Simulation summary

GGA-PBEsol predicts that NbMo3N4 (P-6m2) has an energy of formation of -0.77 eV per atom.
MS2 gives Mg2AgRh (Fm-3m) an energy of formation of -0.33 eV per atom.
AM05 gives SrCaMg4Sb4 (C2/m) an energy of formation of -0.72 eV per atom.
TPSS predicts that Sr2PdO3 (Immm) has an energy of formation of -2.10 eV per atom.
PBE+rVV10L gives VMoSi (F-43m) an energy of formation of 0.41 eV per atom.
GGA-PBEsol gives RuP2 (Immm) an energy of formation of -0.31 eV per atom.
DFT-LDA gives CuNiAl2 (Fm-3m) an energy of formation of -0.48 eV per atom.
GGA-PBEsol gives Pb3STe2 (P-3m1) an energy of formation of -0.42 eV per atom.
GGA-PBEsol predicts that Al2Ge (I4/mcm) has an energy of formation of 0.09 eV per atom.
GGA-PBEsol gives Ti2HfC3 (I4/mmm) an energy of formation of -0.90 eV per atom.
GGA-PBEsol predicts that cubic antiperovskite K3OI has an energy of formation of -1.34 eV per atom.
PET-OMat-S (machine-learned potential) predicts that IrRhPt2 (P3m1) has an energy of formation of 0.02 eV per atom.
r2SCAN meta-GGA gives TaSiC2 (P3m1) an energy of formation of 0.00 eV per atom.
AM05 predicts that Nowotny–Juza LiZnAs has an energy of formation of -0.47 eV per atom.
GGA-PBEsol predicts that Cd2SSe (P3m1) has an energy of formation of -0.58 eV per atom.
GGA-PBEsol gives In2BP2As (I-4m2) an energy of formation of 0.10 eV per atom.
RPBE predicts that KTiS2 (P-3m1) has an energy of formation of -1.23 eV per atom.
GGA-PBEsol gives Ag2AlGaTe4 (I-4) an energy of formation of -0.26 eV per atom.
r2SCAN meta-GGA gives VAlN2 (P-4m2) (remark: doubtful: it includes the strain energy of another functional's geometry) an energy of formation of -1.18 eV per atom.
GGA-PBEsol predicts that CdZnS2 (P3m1) has an energy of formation of -0.69 eV per atom.
WC gives Nb2ZrTiN4 (P4mm) (remark: doubtful: it includes the strain energy of another functional's geometry) an energy of formation of -1.78 eV per atom.
GGA-PBEsol gives HfTiSi2 (P4/mmm) an energy of formation of -0.51 eV per atom.
GGA-PBEsol gives TiRhCuAl (P4mm) an energy of formation of -0.57 eV per atom.
r2SCAN meta-GGA predicts that Ag3VSe4 (I-43m) has an energy of formation of -0.25 eV per atom.